Simulation summary

We ran DFT-r2SCAN on SrPO3F (space group No. 14) and found that its average phonon frequency of the Sr atoms is 133 cm-1, its average phonon frequency of the P atoms is 640 cm-1, its average phonon frequency of the O atoms is 495 cm-1 and its average phonon frequency of the F atoms is 343 cm-1.

We ran DFT-r2SCAN on D019 WCo3 and found that its average phonon frequency of the W atoms is 138 cm-1 and its average phonon frequency of the Co atoms is 231 cm-1.

We ran DFT-r2SCAN on Ca3BiO6 (space group No. 148) and found that its average phonon frequency of the Ca atoms is 206 cm-1, its average phonon frequency of the Bi atoms is 120 cm-1 and its average phonon frequency of the O atoms is 349 cm-1.

When CaV2O6 (space group No. 12) is calculated with DFT-r2SCAN, the average phonon frequency of the Ca atoms is 205 cm-1, the average phonon frequency of the V atoms is 387 cm-1 and the average phonon frequency of the O atoms is 438 cm-1.

We ran r2SCAN+rVV10 on PbO-type FeSe and found that its average phonon frequency of the Fe atoms is 192 cm-1 and its average phonon frequency of the Se atoms is 153 cm-1.

When ScCrO3 (space group No. 62) is calculated with r2SCAN+U, the average phonon frequency of the Sc atoms is 261 cm-1, the average phonon frequency of the Cr atoms is 332 cm-1 and the average phonon frequency of the O atoms is 460 cm-1.

When Bi3Al5O12 (space group No. 230) is calculated with DFT-r2SCAN, the average phonon frequency of the Bi atoms is 99 cm-1, the average phonon frequency of the Al atoms is 433 cm-1 and the average phonon frequency of the O atoms is 445 cm-1.

We ran DFT-r2SCAN on Na3BeAlSi2O8 (space group P21212) and found that its average phonon frequency of the Na atoms is 202 cm-1, its average phonon frequency of the Be atoms is 662 cm-1, its average phonon frequency of the Al atoms is 492 cm-1, its average phonon frequency of the Si atoms is 598 cm-1 and its average phonon frequency of the O atoms is 504 cm-1.

We ran DFT-r2SCAN on LaB2O4F (space group Pbca) and found that its average phonon frequency of the La atoms is 134 cm-1, its average phonon frequency of the B atoms is 912 cm-1, its average phonon frequency of the O atoms is 524 cm-1 and its average phonon frequency of the F atoms is 240 cm-1.

When NaO2 (space group Pnnm) is calculated with DFT-r2SCAN, the average phonon frequency of the Na atoms is 188 cm-1 and the average phonon frequency of the O atoms is 352 cm-1.

When Sn3IrS8 (space group No. 12) is calculated with r2SCAN+rVV10, the average phonon frequency of the Sn atoms is 130 cm-1, the average phonon frequency of the Ir atoms is 136 cm-1 and the average phonon frequency of the S atoms is 262 cm-1.

We ran r2SCAN+U on Mn2FeCr3O8 (space group R-3m) and found that its average phonon frequency of the Mn atoms is 211 cm-1, its average phonon frequency of the Fe atoms is 246 cm-1, its average phonon frequency of the Cr atoms is 314 cm-1 and its average phonon frequency of the O atoms is 466 cm-1.

We ran r2SCAN+rVV10 on Sb4Te3 (space group No. 166) and found that its average phonon wavenumber is 92 cm-1, its T_D derived from the average phonon frequency is 176 K, its max. phononic bandgap width is 0 cm-1, its zero-point energy is 17.0 meV atom⁻¹ and its constant-volume specific heat (Cv, 298 K) is 0.197 J/(g K).

When GdV(PO4)2 (space group C2) is calculated with r2SCAN+U, the average phonon frequency of the Gd atoms is 118 cm-1, the average phonon frequency of the V atoms is 300 cm-1, the average phonon frequency of the P atoms is 643 cm-1 and the average phonon frequency of the O atoms is 516 cm-1.

We ran r2SCAN+U on spessartine garnet Mn3Al2Si3O12 and found that its average phonon frequency of the Mn atoms is 172 cm-1, its average phonon frequency of the Al atoms is 422 cm-1, its average phonon frequency of the Si atoms is 586 cm-1 and its average phonon frequency of the O atoms is 512 cm-1.

When Mg(AsF6)2 (space group No. 2) is calculated with r2SCAN+rVV10, the average phonon frequency of the Mg atoms is 323 cm-1, the average phonon frequency of the As atoms is 350 cm-1 and the average phonon frequency of the F atoms is 364 cm-1.